DFT results

Calculations on NaLiNi2O4 in P-1 with optB86b-vdW (remark: doubtful: it includes the strain energy of another functional's geometry) yield an E_mix (ref. NaNiO₂ and LiNiO₂, both P21/c) of 17.33 meV/atom.